Simulation summary

| Compound | Symmetry | System | Method | Result |
|---|---|---|---|---|
| intermetallic NbMn₄Al | F4̄3m, cubic | - | HSE06 | calculated Eg 0.0 eV |
| Sc₃Bi₂Se (scandium bismuth selenide) | Immm, orthorhombic | - | HSE06 | volume per atom 25 Å3/atom |
| intermetallic CoAl₄ | I4/mmm, tetragonal | - | PET-OMAD-S (machine-learned potential) | GH 48.99 GPa; Young's modulus (Voigt–Reuss–Hill average) 126.3 GPa; second-order elastic constant C11 212.5 GPa; second-order elastic constant C12 48.52 GPa; second-order elastic constant C13 62.64 GPa; second-order elastic constant C33 139.4 GPa |
| Cd₂PbS₂Te | P3m1, trigonal | on the lattice of Cd2HgS2Te | PBEsol | lowest zone-center optical phonon frequency (negative if imaginary) -26.02 cm⁻¹ |